| Compound | Space group | Case | observed | Theory | Remark | Result |
|---|---|---|---|---|---|---|
| Ti2ZrHfO8 | No. 21 | +0.8% uniaxial strain parallel to [001] | - | PBEsol | - | mean electron effective mass 0.74 electron masses |
| Ga2In2SbP3 | No. 35 | strained +1.8% in shear between [100] and [010] | - | PBE | - | energy relative to the unstrained cell 0.570 meV/atom; shear stress 0.400 GPa |
| ScAuGe | P63mc | +3% biaxial strain in the (11-20) plane | - | PET-OMAD-S (machine-learned potential) | - | energy relative to the unstrained cell 13.47 meV/atom; mean in-plane stress, positive in tension 3.757 GPa |
| FeSc2Hf | No. 123 | in the unit cell of HfTi2Fe | - | LDA | - | mean distance to the nearest neighbour 2.614 Å; mean distance from the Sc site to its 13 nearest neighbours 2.795 Å |
| MoTiNb2Ta2N6 | No. 174 | - | - | TPSS | - | density of states within about 0.4 eV of the Fermi level 0.144 states/eV per atom |
| Zn3CdS2Se2 | No. 35 | - | - | PBE | - | longest distance from Zn to its first shell of neighbours 2.485 Å |
| In4Cu | No. 139 | - | - | PW91 | - | density of states within about 0.2 eV of the Fermi level 0.403 states/eV per atom |
| HfF2I2 | No. 10 | in the unit cell of HfF2Br2 | - | HSE06@PBE | - | calculated smallest direct gap 2.850 eV |
| Nb5TaAs6 | No. 187 | - | - | PET-OMAD-S (machine-learned potential) | - | bulk modulus 155 GPa |
| ordered AlP0.75As0.25 | No. 115 | biaxially strained by +1.5% in the (001) plane | - | LDA+SOC | - | hole mass (harmonic mean over directions) 0.301 m_e |
| Ge2SbGaTe5 | No. 156 | biaxially strained by -1.6% in the (0001) plane | - | LDA | - | calculated band gap 0.00 eV |
| bcc Li | - | - | density = 0.53 g/cm³, a = 3.5 Å (bcc, 298 K) | PBE | - | density 0.567 g/cm³; mean distance to the nearest neighbour 2.977 Å; lattice constant a 3.438 Å; mean distance from the Li site to its 8 nearest neighbours 2.977 Å |
| SnHf3S8 | No. 164 | biaxially strained by +2% in the (0001) plane | - | SevenNet-l3i5+D3(BJ) (machine-learned potential) | - | volume 22.3 Å³ per atom |
| VTiCa2O6 | No. 123 | under 6 GPa pressure | - | PBEsol | - | spin polarisation near the Fermi level 30.40 % |
| Al3P2As | No. 156 | -0.75% uniaxial strain parallel to [0001] | - | PBEsol | without LO-TO splitting | highest zone-center phonon frequency 437 cm⁻¹ |
| W3TaSi8 | No. 139 | - | - | MACE-MPA-0 (machine-learned potential) | - | formation energy -0.37 eV per atom |